First-principles data

[r2SCAN] near-interface O vacancy in GeO2/Ge(001), 0.8 Å on the Ge side of interface 2, site bonded to 2 Ge atoms (remark: one site in one model; one charge is only metastable; not converged with the cell's size; the same calculation in HSE06 missed its lab check): 0/-1 trap level above the germanium valence band edge = 0.53 eV, -1/-2 trap level above the germanium valence band edge = 0.57 eV